Formula; System; Theory; Remark; Vacuum level difference between the polar faces (positive minus negative) [eV]
freestanding (101)-oriented HfO2 thin film 6 cation layers thick, cut from the ferroelectric orthorhombic Pca2_1 phase; polar axis: c, adsorbates: none; r2SCAN on r2SCAN+rVV10 geometries; "not checked against measurements; it may have no barrier to the lower form; only metastable"; -2.09
freestanding (001)-oriented ZrO2 thin film 6 cation layers thick, cut from the ferroelectric orthorhombic Pca2_1 phase; polar along c, added F⁻/H⁺ ion pairs at 1 per 27 Å² cell, anion on the positive face and cation on the negative; r2SCAN+rVV10; "not checked against measurements; sensitive to the arrangement of H"; -0.24
freestanding (111)-oriented Hf0.5Zr0.5O2 thin film 5 cation layers thick, cut from the ferroelectric orthorhombic Pca2_1 phase; polar c axis, layer-by-layer Hf/Zr ordering, 4 adsorbed HF per face per 45 Å² surface unit cell; LDA on r2SCAN+rVV10 geometries; "not checked against measurements; some molecules are loosely bound and turn easily; sensitive to the arrangement of H"; -3.00
a free-standing (0001) film of 7 cation layers cut from wurtzite (P63mc) AlN; bare; LDA on r2SCAN+rVV10 geometries; "not checked against measurements; unsure, as the film's gap is nearly or fully closed in r2SCAN+rVV10; it may have no barrier to the lower form; only metastable"; -2.41
isolated GaN(0001) slab of 2 cation planes built from the P6_3mc wurtzite phase; 2×2 slab, positive and negative faces covered with OH⁻ and H⁺, respectively, at 3 per 35 Å² each; PBEsol on r2SCAN+rVV10 geometries; "not checked against measurements; sensitive to the arrangement of H"; 2.29